Formula & Symmetry & System & Method & Result \\
\hline
WSb$_{2}$O$_{6}$ & P$\bar{1}$, #2 & p-type carriers & HSE06 + spin-orbit coupling & absolute Seebeck coefficient S(T = 900 K) at doping level N = 1e+18 cm⁻³ 732 μV/K; absolute Seebeck coefficient S(T = 900 K) at doping level N = 1e+19 cm⁻³ 534 μV/K; absolute Seebeck coefficient S(T = 900 K) at doping level N = 1e+20 cm⁻³ 337 μV/K; absolute Seebeck coefficient S(T = 900 K) at doping level N = 1e+21 cm⁻³ 146 μV/K \\
CaPdPb & P$\bar{6}$2m, #189 & - & PBEsol + spin-orbit coupling & median phonon energy weighted by contribution to the resistivity at 77 K 7.6 meV \\